Simulation summary

Compound & Case & Method & Remark & Distance between N and its nearest neighbor Ga in the -1 charge state [Å] & Magnitude of the N displacement from its lattice site for defect charge -1 [Å] \\
\hline
corundum-type Ga$_{2}$O$_{3}$ & N incorporated on the O sublattice & DD-RSH-CAM & this charge state isn't settled & 1.89 & 0.05 \\